Computed values

Co5NbTi4 (P4/mmm), 4.5 GPa; r2SCAN meta-GGA; length of lattice vector a 2.979 Å; lattice constant c 14.93 Å; density 7.254 g cm⁻³; ⟨d_NN⟩ 2.565 Å; shortest bond length from Co to its first coordination sphere 2.539 Å; first-shell Co bond distance (max.) 2.979 Å
CdS3Te2Zn4 (R3m), (11-20) plane strained biaxially by +0.75%; HSE06 hybrid DFT; length of lattice vector a 4.125 Å; lattice constant c 50.81 Å; density 4.860 g cm⁻³; ⟨d_NN⟩ 2.429 Å; shortest bond length from Zn to its first coordination sphere 2.338 Å; first-shell Zn bond distance (max.) 2.667 Å
Ag2I4Te (I4/m); r2SCAN meta-GGA; length of lattice vector a 8.203 Å; lattice constant c 7.765 Å; density 5.409 g cm⁻³; ⟨d_NN⟩ 2.889 Å
Au3GeSr2 (R-3m), (0001) plane strained biaxially by +1.5%; r2SCAN meta-GGA; length of lattice vector a 5.932 Å; lattice constant c 13.62 Å; density 10.07 g cm⁻³; ⟨d_NN⟩ 2.990 Å; shortest bond length from Au to its first coordination sphere 2.843 Å; first-shell Au bond distance (max.) 3.438 Å
MoN3Y (Ama2), (010) plane strained biaxially by -1.5%; r2SCAN meta-GGA; length of lattice vector a 3.685 Å; b lattice parameter 14.67 Å; lattice constant c 5.324 Å; density 5.235 g cm⁻³; ⟨d_NN⟩ 1.938 Å; shortest bond length from N to its first coordination sphere 1.772 Å
Hg3MgTe5Zn (R3m), 6 GPa; r2SCAN meta-GGA; length of lattice vector a 4.387 Å; lattice constant c 54.28 Å; density 7.321 g cm⁻³; ⟨d_NN⟩ 2.676 Å; shortest bond length from Zn to its first coordination sphere 2.582 Å; first-shell Zn bond distance (max.) 2.628 Å
MoTi3 (Immm); r2SCAN meta-GGA; length of lattice vector a 3.194 Å; b lattice parameter 4.570 Å; lattice constant c 9.111 Å; density 5.982 g cm⁻³; ⟨d_NN⟩ 2.639 Å
O6V2Zn (C2); DFT (PBEsol) (remark: doubtful: a label or description may not fit the structure that was computed); length of lattice vector a 9.893 Å; b lattice parameter 3.606 Å; lattice constant c 6.735 Å; density 3.654 g cm⁻³; β (conventional cell) 95.35 deg
AlGaIn2N4 (P-42m); r2SCAN meta-GGA; length of lattice vector a 4.691 Å; lattice constant c 4.762 Å; density 6.059 g cm⁻³; ⟨d_NN⟩ 1.980 Å; shortest bond length from Al to its first coordination sphere 1.914 Å; first-shell Al bond distance (max.) 1.914 Å
Ag4Br5Na (I4/mmm), (001) plane strained biaxially by +0.8%; HSE06 hybrid DFT; length of lattice vector a 4.176 Å; lattice constant c 29.02 Å; density 5.604 g cm⁻³; ⟨d_NN⟩ 2.886 Å; shortest bond length from Ag to its first coordination sphere 2.866 Å; first-shell Ag bond distance (max.) 2.953 Å
Li3O4Ta (C2/m), (001) plane strained biaxially by -1%; r2SCAN meta-GGA; length of lattice vector a 9.723 Å; b lattice parameter 3.010 Å; lattice constant c 5.127 Å; density 6.012 g cm⁻³; ⟨d_NN⟩ 1.986 Å; shortest bond length from O to its first coordination sphere 1.940 Å
NbS (Cm); r2SCAN meta-GGA; length of lattice vector a 8.633 Å; b lattice parameter 3.260 Å; lattice constant c 4.904 Å; density 6.202 g cm⁻³; ⟨d_NN⟩ 2.452 Å; β (conventional cell) 104.1 deg